DFT results

Ga7AlP2Sb6 (R3m, no. 160) was studied in PET-MAD-S 1.6 (machine-learned potential), where its formation energy from the elements equals -0.3 eV atom⁻¹.

Within DFT-HSE06, V11Ni (Immm, no. 71) is found to have a computed band gap Eg of 0.0 eV.

BaSr2RuSb2O6 (P3m1, no. 156) (+3% biaxial strain in the (0001) plane) was studied in DFT-PBEsol, where its near-Fermi-level density of states (DOS, window half-width ≈ 0.4 eV) equals 0.398 states/eV per atom, its energy difference ΔE with respect to the unstrained lattice equals 16.49 meV/atom and its mean biaxial stress (tension positive) equals 5.463 GPa.

Cd3Zn4S5Se2 (R3m, no. 160) was studied in DFT-HSE06, where its computed band gap Eg equals 1.7 eV.